First-principles data

formula, space group, functional, bulk modulus B [GPa]
Co4NiAg, "Amm2, #38", PET-OMat-S (machine-learned potential), 163